Simulation summary

## hexagonal LaPt2Ag3 (P6/mmm, no. 191)
OFR2 results
heat of formation: -0.46 eV/atom